Formula & Symmetry & Functional & Shear modulus [GPa] & Young's modulus [GPa] \\
\hline
Na$_4$B$_3$C$_{21}$ & Amm2, orthorhombic & r²SCAN & 88 & 216 \\
Mg$_3$Mo$_2$F$_{12}$ & P$\bar{4}$2$_1$m, tetragonal & r²SCAN & 24 & 66 \\
YAl$_2$ (yttrium dialuminide) & P6/mmm, hexagonal & r²SCAN & 64 & 151 \\
In$_2$Se$_5$ & C2/m, monoclinic & r2SCAN+rVV10 & 13 & 33 \\
Mn$_3$Al & I4/mmm, tetragonal & r²SCAN & 71 & 173 \\
Ni$_2$AlB$_2$ & Cmmm, orthorhombic & r²SCAN & 100 & 258 \\
BeAl$_2$SbAsTe & P3m1, trigonal & r2SCAN+rVV10 & 38 & 95 \\
CaCu$_3$O$_4$ & Pm$\bar{3}$n, cubic & r2SCAN+U+rVV10 & 71 & 187 \\
K$_3$W$_2$O$_7$ & I4/mmm, tetragonal & r²SCAN & 61 & 156 \\
Cu3Sb & P63/mmc & r²SCAN & 17 & 50 \\
NiAl$_3$Si$_2$O$_{10}$ & P$\bar{1}$, triclinic & r²SCAN & 113 & 282 \\
Bi$_7$Ta$_3$O$_{18}$ & C2/m, monoclinic & r²SCAN & 53 & 132 \\